First-principles data

perovskite SrTiO3 with 1 Ca for Ti and 1 O vacancy in 8 formula units (lowest arrangement found, stress-free, space group P1) was studied in GGA-PBEsol (remark: not checked against measurements), where its lowest zone-center optical phonon (39-atom cell, no LO-TO splitting) equals 38 cm-1 and its highest zone-center optical phonon (39-atom cell, no LO-TO splitting) equals 861 cm-1. Within ωB97M-V//ωB97X-D3(BJ), the gas-phase dissociation Ge(CH2Ph)Cl3⁺ → GeCl3 + CH2Ph⁺ (remark: not checked against measurements) is found to have a dissociation energy at 0 K of 1.30 eV. Within r²SCAN, hydrogen interstitial (H_i) in amorphous In-Ga oxide with In:Ga = 1:5 (remark: a learned potential made the glass; not checked against measurements; some of its traps are shallow in r2SCAN, and may ionise in a larger cell) is found to have a standard deviation over sites of the energy as a hydroxyl beside two trapped electrons less that as a hydride (charge -1) of 0.28 eV. Within r²SCAN+rVV10, S/Ni(111) with 9.6 S atoms nm⁻² adsorbed on the originally clean surface (0.62 nm² cell) (remark: a rebuilt layer, which a real surface needn't reach; from a provisional projection; its electronic state is in doubt) is found to have a mean ICOHP of the intact back bonds to Ni before the modification (surface Ni bonded to 1 S of the added atoms) of -1.03 eV and a mean ICOHP of the intact back bonds to Ni after the modification (surface Ni bonded to 1 S of the added atoms) of -0.98 eV.